Calculated properties

According to r²SCAN, a SnRhY₂(010) slab [No. 11] (film thickness 5.8 Å) has a mean nearest-neighbour (NN) spacing of 2.725 Å, an extent of the slab's atomic coordinates along the surface normal of 3.754 Å and a shortest interatomic distance of 2.679 Å.

At the r²SCAN level, a Ga₃Ba(101̄1) slab [No. 194] (film thickness 3.6 Å) shows a mean nearest-neighbour (NN) spacing of 2.770 Å, an extent of the slab's atomic coordinates along the surface normal of 2.526 Å and a shortest interatomic distance of 2.436 Å.

At the r²SCAN level, an Ir₅Cr(110) slab [No. 123] (film thickness 3.8 Å) shows a mean nearest-neighbour (NN) spacing of 2.485 Å, an extent of the slab's atomic coordinates along the surface normal of 1.774 Å and a shortest interatomic distance of 2.383 Å.

According to r²SCAN, a CoMo₂W₂(010) slab [No. 8] (film thickness 9.4 Å) has a mean nearest-neighbour (NN) spacing of 2.566 Å, an extent of the slab's atomic coordinates along the surface normal of 7.591 Å and a shortest interatomic distance of 2.517 Å.

According to HSE06, an AlP(001) slab [No. 136] (film thickness 3.9 Å) has a mean nearest-neighbour (NN) spacing of 2.267 Å, an extent of the slab's atomic coordinates along the surface normal of 2.318 Å and a shortest interatomic distance of 2.267 Å.

According to HSE06, the (010) surface of Ca2SiS4 [Fddd] (11.9 Å film) has a mean nearest-neighbour (NN) spacing of 2.309 Å, an extent of the slab's atomic coordinates along the surface normal of 11.65 Å and a shortest interatomic distance of 2.113 Å.

At the PBEsol level, a (10-10) film of Nb2RuAl3 (about 13 Å thick (on the ordered crystal's own axes), with Ge for the outermost Al) shows a mean nearest-neighbour (NN) spacing of 2.607 Å, a thickness d from the bottommost to the topmost atom of 12.14 Å and a distance from a substituent to the closest unsubstituted atom of the slab of 2.477 Å.

At the r²SCAN level, a NiPt₂Ta(100) slab [No. 59] (film thickness 8.8 Å) shows a mean nearest-neighbour (NN) spacing of 2.604 Å, an extent of the slab's atomic coordinates along the surface normal of 6.690 Å and a shortest interatomic distance of 2.542 Å.